DFT results

intermetallic Ti3Nb4Co6 in R-3m / PBE / calculated density: 7.98 g cm⁻³ / energy relative to competing phases: -9 meV per atom / energy of cohesion: 5.98 eV atom⁻¹ / N(E_F): 1.08 per eV per atom
lanthanum nickel carbide (LaNiC2) in Amm2 / r2SCAN / calculated density: 6.61 g cm⁻³ / energy relative to competing phases: -37 meV per atom / energy of cohesion: 6.30 eV atom⁻¹ / N(E_F): 0.51 per eV per atom
Na5InS4 in Pmn21 / r2SCAN / calculated density: 2.45 g cm⁻³ / energy of cohesion: 3.17 eV atom⁻¹
Nb4C2N in I4/mmm / r2SCAN / calculated density: 7.85 g cm⁻³ / energy relative to competing phases: 99 meV per atom / energy of cohesion: 7.30 eV atom⁻¹ / N(E_F): 0.42 per eV per atom